Computed values

Formula  Space group  Case  Theory  Theoretical band gap [eV]
Mn$_{3}$Nb$_{2}$Si  R-3m, no. 166  -  r²SCAN  0.0
PdWNbZr  Immm, no. 71  +2% uniaxial strain along [010]  OFR2  0.0